DFT results

NiAuAgIn2 [P3m1] by HISS -> DOS near E_F (about ±0.2 eV) 0.343 states/eV per atom